Simulation summary

1. clean Ir(111), surface Ir atom (bonded to 9 Ir, and to N of the adsorbate; 0.1 Å above the adsorbate-free surface's top heavy atom; one of 2 alike) beside the adsorbed product of the step Hf(NMe2)4 → Hf(NMe2)3* + NMe2*, surface coverage 0.98 nm⁻²: PBEsol ΔSCF on r2SCAN+rVV10 geometries (remark: its lab check passed, but had no case like this; the product may have lower forms) Ir 4f7/2 core-level binding energy (CLBE, Fermi-level reference, aligned to one measured peak) 60.55 eV, Ir 4f7/2 binding energy shift relative to the substrate peak -0.26 eV